DFT results

compound & space group & case & theory & remark & result \\
\hline
Sc + Os system (two neutral atoms in free space) & - & vs. E$_{cm}$, classical scattering on the repulsive part of V(r), lowest state found & scalar-relativistic CCSD(T) & not checked against measurements & σ$_{m}$ at 100 eV 3.97 Å²; σ$_{m}$ at 300 eV 2.61 Å²; σ$_{m}$ at 1000 eV 1.50 Å² \\
β-Si$_{3}$N$_{4}$(0001) bearing 6.0 NH$_{2}$ groups and 6.0 NH groups per nm² & - & reaction N-H* + N-SiH2I* → (N)2SiH2* + HI (later ligand exchange; following N-H* + SiH2I2 → N-SiH2I* + HI; the grafted Si is bonded to one NH of the surface), surface cell area 1.50 nm² & RPBE//r2SCAN+rVV10 & r2SCAN+rVV10 missed its lab check on barriers & activation energy E$_{a}$ 1.16 eV; reverse barrier height with respect to the products in their adsorbed state 0.63 eV; overall reaction barrier, maximum energy rise from any state to a subsequent state, including product desorption 1.16 eV \\
butanal adsorbed on α-cristobalite SiO2(101) with 2.4 OSiMe3 and 2.4 OH per nm² & - & not dissociated, surface concentration 0.61E14 cm-2 & ωB97M-V//r2SCAN+rVV10 & not checked against measurements; distant slab atoms move, so it may depend on the cell's size; one of several forms of this termination; at best metastable, as a reacted form is lower in r2SCAN+rVV10 & adsorption energy E$_{ads}$ (negative = exothermic) -0.80 eV \\
non-crystalline InGaZnO$_{4}$ & - & O atom (neighbours Ga at 1.84 Å (which has 4 O), Zn at 1.93 Å (4 O), Zn at 2.05 Å (4 O); 2.95 Å from the defect) at an O vacancy (charge 0; the missing O was bonded to 1 Ga and 3 Zn; nearest metals Zn at 1.7 Å, Zn at 1.8 Å, Ga at 1.8 Å, Zn at 2.6 Å and In at 3.4 Å) & r2SCAN ΔSCF & not checked against measurements; a learned potential made the glass & O 1s binding energy relative to the average for oxygen in the defect-free film -0.22 eV \\
RhAl & Pm-3m & off-center H on Rh's site & DFT-r2SCAN & not checked against measurements & E$_{f}$ − E$_{f}$,min for H sites, Rh-rich limit bounded by zero native defect formation energy 1.72 eV; E$_{f}$ − E$_{f}$,min for H sites, Al-rich limit bounded by zero native defect formation energy 0.00 eV; E$_{f}$ − E$_{f}$,min for H sites at mid-range chemical potentials 0.09 eV \\
bare C54-TiSi2(001) & - & C atom (in C6H7; bonded to H and 2 C, and to Ti of the surface; one of 4 alike) of reacted Pt(MeCp)Me3 (split into C3H9Pt (on Si and Ti) and C6H7 (on Ti)), coverage 0.64 per nm² & PBEsol ΔSCF on r2SCAN+rVV10 geometries & its lab check passed, but had no case like this; the thin slab distorts; the surface is metastable, as it has a lower form; other products may be lower & E$_{B}$(C 1s) (E$_{F}$ = 0, calibrated to one experimental line) 284.49 eV \\
diamond cubic Si & Fd-3m & Se on Si's site next to a vacancy of Si, charge -1, spin 1/2, about Cs symmetry, nucleus: Si with 3 Si at 2.36 to 2.43 Å, with the most spin, mean of 2 alike & PBEsol on HSE06 geometries & not a gapped ground state in this method; sensitive to the k-mesh; the isotropic part lacks core polarization & isotropic hyperfine constant a(²⁹Si) -267 MHz; anisotropic ²⁹Si hyperfine constant b (A∥ = a + 2b) -10.3 MHz \\
wurtzite AlN with Ca on 16.7% of the cation sites and Si on 16.7% of the cation sites & - & (0001) film at -3% biaxial strain, one quasi-random Al32Ca8Si8N48 cell & DFT-r2SCAN & not checked against measurements & lattice parameter a 3.090 Å; unit-cell edge c 5.186 Å \\
conversion of adsorbed Ti(NH$_{3}$)F$_{3}$ to adsorbed Ti(NH$_{2}$)(HF)F$_{2}$ on the N/Ti-terminated TiN(100) surface & - & - & r2SCAN+rVV10//rev-vdW-DF2 & the same calculation in rev-vdW-DF2 missed its lab check; no saddle, and the path may rise further & E$_{max}$(proposed path) − E(adsorbed reactant) 1.45 eV \\
cubic zinc-blende GaN with 16.7% of the cations substituted by Mg and 16.7% by Si & - & unstressed, disorder represented by a single Ga$_{32}$Mg$_{8}$Si$_{8}$N$_{48}$ quasirandom cell & r2SCAN+rVV10 & - & effective number of nearest neighbors of Ga 3.9; mean Ga bond length 1.940 Å; effective number of nearest neighbors of Si 3.9; mean Si bond length 1.772 Å; effective number of nearest neighbors of Mg 3.9; mean Mg bond length 2.028 Å \\
amorphous Al$_{2}$O$_{3}$ with 7.2 F/nm² & - & reaction Al* + 3 F* + Sn(acac)2(g) → Al vacancy + AlF2(acac)(g) + SnF(acac)(g) at a top Al atom (originally bonded to 2 O and 2 F), surface unit cell of 1.11 nm² & r2SCAN+rVV10 & this method missed its lab check on which materials etch; one patch of a glass that a learned potential made; the surface is metastable, as it has a lower form & energy of the overall reaction per atom removed 1.90 eV \\
wurtzite GaN with Y on 8.33% of the cation sites & - & (0001) film at -1% biaxial strain, one quasi-random Ga44Y4N48 cell, single domain & r2SCAN+rVV10 & this method missed its lab check & piezoelectric modulus d$_{33}$,f of a laterally clamped film along the surface normal 2.74 pm/V \\
polar orthorhombic hafnium oxide & Pca2$_{1}$ & oxygen-site vacancy (VO), O site, CN = 4 (Hf), d$_{avg}$ = 2.18 Å, M = 1 μB (q = -1), 0 μB (q = -2) & DD-r2SCAN & such values missed their lab check & full width at half maximum of the emission band at 0 K for hole capture at charge -2 0.46 eV \\
amorphous phase of In-Ga-Zn-O with 4:1:1 cation stoichiometry & - & In atom (bonded to 6 O; 2.44 Å from the defect) at interstitial H (charge +1; as a hydroxyl; nearest metals In at 2.4 Å, In at 2.8 Å, In at 2.8 Å, In at 2.9 Å and Ga at 3.0 Å) & HSE06 on r2SCAN geometries & such values missed their lab check, which had only other elements; a learned potential made the glass & QCC C_Q for In-115 -230 MHz \\
PtTe & R$\bar{3}$m & DFT-r2SCAN optimised crystal structure & r2SCAN with spin–orbit coupling + Boltzmann transport with a constant mean free path & not checked against measurements; without dispersion, so weakly bound layers or chains may lie too far apart & transverse ordinary magnetoresistance Δρ/ρ$_{0}$ (three-axis mean, B × mean free path = 100 T·nm) 0.54 %; transverse ordinary magnetoresistance Δρ/ρ$_{0}$ (three-axis mean, B × mean free path = 1000 T·nm) 23 %; ordinary (orbital) longitudinal magnetoresistance averaged over three axes at a field–mean-free-path product of 100 T nm 0.46 %; ordinary (orbital) longitudinal magnetoresistance averaged over three axes at a field–mean-free-path product of 1000 T nm 22 % \\
amorphous phase of In-Ga-Zn-O with 2:1:1 cation stoichiometry & - & O atom (neighbours Ga at 1.84 Å (which has 4 O), Zn at 1.92 Å (4 O), In at 2.17 Å (6 O), In at 2.59 Å (5 O); 2.63 Å from the defect) at an O vacancy (charge 0; the missing O was bonded to 2 In and 1 Ga; nearest metals In at 1.6 Å, In at 1.8 Å, In at 2.7 Å, Ga at 2.8 Å and Ga at 3.4 Å) & HSE06 on r2SCAN geometries & such values missed their lab check; a learned potential made the glass & ¹⁷O quadrupole coupling constant (C_Q) -2.27 MHz; asymmetry parameter of the nuclear quadrupole interaction 0.83 \\
gallium-doped ZrO$_{2}$, monoclinic P21/c polymorph, 12.5% cation-site substitution, 3.12% of O sites vacant as compensation & - & ε$_{xx}$ = ε$_{yy}$ = -2% referred to the polar phase's (111) plane, this phase's own lowest-energy orientation, one SQS realization, Zr$_{28}$Ga$_{4}$O$_{62}$ & r2SCAN+rVV10 & the monoclinic phase is strongly distorted & effective number of nearest neighbors of Ga 4.7; mean Ga bond length 1.923 Å; effective number of nearest neighbors of Zr 6.2; mean Zr bond length 2.119 Å; effective number of nearest neighbors of O 3.1; mean O bond length 2.094 Å \\
perovskite BaTiO$_{3}$:Ge (1 Ge_Ti per 8 f.u.) & - & equilibrium R3m lattice, pseudocubic axes a, b, c from shortest to longest & r2SCAN+rVV10 & not checked against measurements & lattice parameter a 3.988 Å; cell parameter along the b axis 3.988 Å; cell parameter along the c axis 3.988 Å; V per formula unit 63.42 Å^3; average M–X–M angle between connected octahedra 174.2 °; maximum lattice angle deviation from 90° 0.1 ° \\
gas-phase abstraction Ir(EtCp)(chd) + OH → Ir(cyclo[CH2CHCHCHCHCH])(EtCp) + H2O & - & chd: 1,3-cyclohexadiene & transition-state theory with Eckart tunneling on ωB97M-V//ωB97X-D3(BJ) & not checked against measurements; part of the path wasn't followed, so the barrier may be higher; overstated, as the saddle lies below the reactants & log10 of the bimolecular rate constant in cm³/(molecule·s) at 100 °C (high-pressure limit) -9.8; log10 of the bimolecular rate constant in cm³/(molecule·s) at 200 °C (high-pressure limit) -10.4; log10 of the bimolecular rate constant in cm³/(molecule·s) at 300 °C (high-pressure limit) -10.8; log10 of the bimolecular rate constant in cm³/(molecule·s) at 400 °C (high-pressure limit) -11.1 \\
clean (111) surface of iridium & - & Hf atom (in C6H18HfN3; bonded to 3 N, and to 3 Ir of the surface) of the adsorbed product of the step Hf(NMe2)4 → Hf(NMe2)3* + NMe2*, adsorbate coverage of 0.98 per nm² & RPBE ΔSCF on r2SCAN+rVV10 geometries & not checked against measurements; the product may have lower forms; less sure for a transition metal in a compound & core-level Hf 4f7/2 binding-energy shift (relative to Hf bonded to 4 N in gaseous Hf(NMe2)4, after adding the adsorbate-free surface's work function) 0.28 eV \\
gas-phase dissociative electron attachment e⁻ + BMe2Cl → BMeCl⁻ + CH3 & - & - & ωB97M-V//ωB97X-D3(BJ) & not checked against measurements & reaction threshold energy from thermochemistry at 0 K 3.87 eV \\
wurtzite aluminum nitride & - & carbon interstitial ($\mathrm{C_{i}}$), total magnetization (μB): 1 for q = -1, 0 for q = -2, metastable minimum for q = -1 & HISS & - & mass-weighted atomic displacement between the relaxed -1 and -2 charge states 1.29 amu^½ Å; max. atomic displacement, -1/-2 0.12 Å \\
platinum silicide & Pnma & free-standing [010] nanowire (d = 1.03 nm), longitudinal transport at 300 K, one 20-atom Pt$_{10}$Si$_{10}$ unit per period & DFT-r2SCAN & not checked against measurements & ballistic conductance for a Fermi level shift of -0.2 eV 5.06 G₀; ballistic conductance for a Fermi level shift of -0.1 eV 5.13 G₀; ballistic conductance for a Fermi level shift of +0.1 eV 5.84 G₀; ballistic conductance for a Fermi level shift of +0.2 eV 6.42 G₀ \\
SiCl2 adsorbed on Si-terminated TaSi2(10-12) & - & - & r2SCAN+rVV10//rev-vdW-DF2 & the same calculation in rev-vdW-DF2 missed its lab check on binding energies & ΔG$_{ads}$ (harmonic approximation, 200 °C, 10 Pa) -1.03 eV; ΔG$_{ads}$ (harmonic approximation, 300 °C, 10 Pa) -0.78 eV; ΔG$_{ads}$ (harmonic approximation, 400 °C, 10 Pa) -0.53 eV \\
ruthenium & P6$_{3}$/mmc & unsupported (0001) film with a thickness of 1.71 nm, made, 8 atomic planes, ordered array of 7.9 O adatoms per nm² on the upper surface, at 300 K, current flow in the [11$\bar{2}$0] direction & DFT-r2SCAN & not checked against measurements & ballistic Landauer conductance per width 26.6 G₀/nm; ballistic conductance per unit area 1.21 ×10¹⁵ S/m²; bulk-normalized ballistic conductance per area 0.830; CRTA conductivity divided by the bulk value at identical τ 0.581; ballistic conductance normalized to the clean-film value in the same crystallographic direction 0.800 \\
strontium- and germanium-codoped wurtzite GaN, with 12.5% and 12.5% of cation sites occupied, respectively & - & unstressed, disorder represented by a single Ga$_{36}$Sr$_{6}$Ge$_{6}$N$_{48}$ quasirandom cell & r2SCAN+rVV10 & the same calculation in HSE06 missed its lab check & computed energy band gap (counting any defect levels) 0.9 eV \\
NH$_{2}$/OH/NH-terminated amorphous Si$_{2}$N$_{2}$O (1.7, 3.4 and 3.4 groups/nm², respectively) & - & HfCl4 adsorbed on a full inhibitor layer of (dimethylamino)trimethylsilane (bound by SiMe3(NMe2) + H* → SiC3H9* + C2H7N; 2.5 per nm²), supercell area 1.18 nm², p$_{gas}$ = 10 Pa & transition-state theory on HSE06-D3(BJ)//r2SCAN+rVV10 & not checked against measurements; one patch of a glass that a learned potential made; the slab has a lower form; with estimated vibrations & log10 of the equilibrium fractional coverage of the molecular (non-dissociated) precursor state at 250 °C, ignoring its reactions -8.3 \\
fragmentation of adsorbed SiI$_{3}$CH$_{3}$ into CH$_{3}$ and SiI$_{3}$ adspecies on Si-terminated t-MoSi$_{2}$(112) & - & - & harmonic transition-state theory on rev-vdW-DF2 & this method missed its lab check on barriers; the surface itself rearranges; only an estimate, as no saddle converged; further bonds break past the saddle & log10 k$_{fwd}$ (s⁻¹) at 200 °C 10.9; log10 k$_{fwd}$ (s⁻¹) at 300 °C 11.3; log10 k$_{fwd}$ (s⁻¹) at 400 °C 11.6; log10 of the reverse rate coefficient in s⁻¹ per surface site at 300 °C, for unit coverages of the reacting species 0.4; reactive sticking coefficient at 300 °C (log10) -0.1 \\
Rh$_{2}$Lu Laves phase & - & DFT-r2SCAN optimised crystal structure & LAK + Boltzmann transport with a constant relaxation time & the same calculation in r2SCAN missed its lab check on Hall coefficients for a constant mean free path & weak-field ordinary Hall coefficient at 295 K 0.160 ×10⁻¹⁰ m³/C \\
MgAl2O4 spinel & Fd-3m & Na on Mg's site, in the growth that favours it most, with chemical potentials relative to the elements of -2.44 eV for Na and -5.14 eV for Mg & r2SCAN with HSE06 band edges & not checked against measurements & formation energy at the VBM for charge state -1 4.20 eV; formation energy with the Fermi level at midgap 0.61 eV \\
HfAl & Cmcm & Hf on Al's site paired with one Al vacancy & DFT-r2SCAN & not checked against measurements; uses lower magnetic states in which it wasn't relaxed & migration volume along c 2.7 Å^3; Vineyard prefactor of the jump rate, c-axis hop 2.1 THz; absolute value of the imaginary vibrational frequency at the transition state for the jump along the c axis 1.0 THz \\
outward diffusion of C at the Al/Co-terminated CoAl(110) surface & - & 1.5 C atoms/nm², from its most stable site up to 2.15 Å deep to that on the surface & BEEF-vdW + harmonic transition-state theory on rescaled rev-vdW-DF2 geometries and vibrations & not checked against measurements & rate constant at 200 °C expressed as log₁₀(k/s⁻¹) 7.4; rate constant at 300 °C expressed as log₁₀(k/s⁻¹) 8.4; rate constant at 400 °C expressed as log₁₀(k/s⁻¹) 9.1 \\